Computed values

When ZnCdSSe (Cm) is calculated with rSCAN, the directionally averaged hole effective mass (harmonic mean) is 0.374 m₀.

When HgMgSeTe (Pmm2) is calculated with MS2, the directionally averaged hole effective mass (harmonic mean) is 0.211 m₀.

We ran DFT (PBEsol) on ZnCdMgO3 (P3m1) (+2% biaxial strain in the (11-20) plane, other dimensions held) and found that its directionally averaged hole effective mass (harmonic mean) is 1.087 m₀, its E(ε) − E(0) is 9.000 meV/atom and its average in-plane stress (tensile positive) is 6.785 GPa.

We ran r²SCAN+rVV10 on HgCd4S5 (Imm2) (+2% biaxial strain in the (001) plane) and found that its directionally averaged hole effective mass (harmonic mean) is 0.287 m₀, its E(ε) − E(0) is 2.460 meV/atom and its average in-plane stress (tensile positive) is 0.770 GPa.

When SnSi7C8 (Pm) (+4.5% shear strain between [010] and [100]) is calculated with GFN1-xTB (tight binding), the directionally averaged hole effective mass (harmonic mean) is 1.128 m₀, the E(ε) − E(0) is 9.125 meV/atom and the shear component of the stress tensor is 5.648 GPa.

When ZnCa2N2 (I4/mmm) (+0.8% biaxial strain in the (001) plane) is calculated with DFT (PBEsol), the directionally averaged hole effective mass (harmonic mean) is 0.765 m₀, the E(ε) − E(0) is 0.984 meV/atom and the average in-plane stress (tensile positive) is 1.371 GPa.

When LuYLa2O6 (Pm) is calculated with revPBE, the directionally averaged hole effective mass (harmonic mean) is 1.880 m₀.

When CaPbHfTiO6 (Pm) (at 3 GPa) is calculated with LAK (remark: doubtful: the cells may differ in a second way, such as a distortion that only some of them made, so their differences needn't come from the stated change), the directionally averaged hole effective mass (harmonic mean) is 1.099 m₀.